First-principles data

According to r²SCAN+U, MgSn2VO6 [R-3] has a density of 5.89 g/cm³ and an energy above competing phases of 82 meV/atom. At the r2SCAN level, Y5C3As [Pbam] shows a density of 5.17 g/cm³, a cohesive energy of 5.87 eV/atom and a states at Fermi level of 0.02 per eV per atom. At the r²SCAN+rVV10 level, Sn2MoTe5 [P-1] shows a density of 6.71 g/cm³, an energy above competing phases of 30 meV/atom, a cohesive energy of 3.41 eV/atom and a states at Fermi level of 0.27 per eV per atom. At the r²SCAN+rVV10 level, Zr2Te3F2 [P2/m] shows a density of 5.33 g/cm³, an energy above competing phases of 72 meV/atom, a cohesive energy of 5.10 eV/atom and a states at Fermi level of 0.13 per eV per atom. At the r²SCAN+rVV10 level, CuTaWO7 [P21] shows a density of 7.63 g/cm³, an energy above competing phases of 35 meV/atom and a cohesive energy of 6.24 eV/atom. At the r2SCAN level, Pd5Ag2Si3 [Pm] shows a density of 9.30 g/cm³, an energy above competing phases of 50 meV/atom, a cohesive energy of 4.49 eV/atom and a states at Fermi level of 0.17 per eV per atom. At the r2SCAN level, Ti3RuGa2Ge3 [P1] shows a density of 6.83 g/cm³, an energy above competing phases of 56 meV/atom, a cohesive energy of 4.72 eV/atom and a states at Fermi level of 0.42 per eV per atom. According to r2SCAN, BaAl2Si2 [Cmcm] has a density of 3.43 g/cm³, an energy above competing phases of 64 meV/atom, a cohesive energy of 4.02 eV/atom and a states at Fermi level of 0.15 per eV per atom. According to r²SCAN+rVV10, BiAuO(SO4) [C2/m] has a density of 6.80 g/cm³, an energy above competing phases of 115 meV/atom and a cohesive energy of 4.11 eV/atom. At the r²SCAN+rVV10 level, C21N [P-1] shows a density of 2.33 g/cm³, an energy above competing phases of 40 meV/atom and a cohesive energy of 7.54 eV/atom. At the r2SCAN level, Ru5B2 [P63/mmc] shows a density of 10.80 g/cm³, an energy above competing phases of 54 meV/atom, a cohesive energy of 6.42 eV/atom and a states at Fermi level of 0.50 per eV per atom. According to r2SCAN, Ca2RhGeO6 [P21/c] has a density of 5.37 g/cm³ and a cohesive energy of 5.21 eV/atom. At the r2SCAN level, KBa3Ni2Sb2O12 [R3m] shows a density of 6.16 g/cm³, an energy above competing phases of 63 meV/atom, a cohesive energy of 4.74 eV/atom and a states at Fermi level of 0.08 per eV per atom. At the r2SCAN level, K2O [I41/amd] shows a density of 1.78 g/cm³, an energy above competing phases of 89 meV/atom and a cohesive energy of 2.59 eV/atom. In the lab, K2O (Fm-3m) shows a cohesive energy of 789 kJ/mol (atomization enthalpy from thermochemical formation enthalpies). In the lab, K2O (fluorite, Fm-3m) shows a density of 2.33 g/cm³ (X-ray). At the r2SCAN level, HfBeSi [P63/mmc] shows a density of 8.52 g/cm³, an energy above competing phases of -89 meV/atom, a cohesive energy of 5.63 eV/atom and a states at Fermi level of 0.12 per eV per atom. According to r2SCAN, TiTcO4 [I41md] has a density of 5.40 g/cm³ and a cohesive energy of 6.20 eV/atom. At the r2SCAN level, AcS2 [P4/mbm] shows a density of 6.29 g/cm³, an energy above competing phases of 8 meV/atom and a cohesive energy of 5.30 eV/atom. At the r²SCAN+U level, Lu2NiO5 [Immm] shows a density of 7.51 g/cm³, an energy above competing phases of 219 meV/atom and a states at Fermi level of 0.26 per eV per atom. At the r²SCAN+rVV10 level, Zn2TeS [P41212] shows a density of 4.92 g/cm³, an energy above competing phases of 95 meV/atom and a cohesive energy of 2.90 eV/atom. According to r2SCAN, Hf6Zr2C [P-3m1] has a density of 11.16 g/cm³, an energy above competing phases of 39 meV/atom, a cohesive energy of 6.58 eV/atom and a states at Fermi level of 0.42 per eV per atom. At the r2SCAN level, HfMnSn2 [Pnnm] shows a density of 9.60 g/cm³, an energy above competing phases of 32 meV/atom, a cohesive energy of 4.22 eV/atom and a states at Fermi level of 0.45 per eV per atom. At the r²SCAN+rVV10 level, Zr2SnO6 [Pbcn] shows a density of 6.07 g/cm³, an energy above competing phases of 46 meV/atom and a cohesive energy of 6.75 eV/atom. At the r²SCAN+U level, Fe11O16 [Cc] shows a density of 4.90 g/cm³ and an energy above competing phases of 57 meV/atom. At the r2SCAN level, BaFe2GeSe6 [C2/c] shows a density of 4.48 g/cm³, an energy above competing phases of 79 meV/atom and a cohesive energy of 3.78 eV/atom. At the r2SCAN level, MoSi2 [Fddd] shows a density of 6.33 g/cm³, a cohesive energy of 5.37 eV/atom and a states at Fermi level of 0.106 per eV per atom. Experimentally, MoSi2 (C11_b, I4/mmm) has a density of 6.31 g/cm³. According to r²SCAN+U, FePdF4 [P-3] has a density of 4.56 g/cm³, an energy above competing phases of 85 meV/atom and a states at Fermi level of 0.08 per eV per atom. At the r2SCAN level, MnAu2Sn3 [P3m1] shows a density of 9.11 g/cm³, an energy above competing phases of 27 meV/atom, a cohesive energy of 3.46 eV/atom and a states at Fermi level of 0.30 per eV per atom. According to HSE06+D3, NdTiTe3 [C2/m] has a density of 6.98 g/cm³. At the r2SCAN level, Ga2N [P2221] shows a density of 6.08 g/cm³, an energy above competing phases of 32 meV/atom, a cohesive energy of 3.89 eV/atom and a states at Fermi level of 0.10 per eV per atom. At the r²SCAN+rVV10 level, MgRu3Sb3 [P1] shows a density of 9.13 g/cm³, an energy above competing phases of 87 meV/atom, a cohesive energy of 4.52 eV/atom and a states at Fermi level of 0.27 per eV per atom. According to r²SCAN+rVV10, Fe4VSe5 [P21/c] has a density of 5.31 g/cm³, an energy above competing phases of 59 meV/atom, a cohesive energy of 4.28 eV/atom and a states at Fermi level of 0.34 per eV per atom. At the r²SCAN+rVV10 level, ε-GaSe shows a density of 5.04 g/cm³, an energy above competing phases of -90 meV/atom and a cohesive energy of 3.54 eV/atom. In the lab, GaSe (hexagonal, P63/mmc) shows a density of 5.03 g/cm³.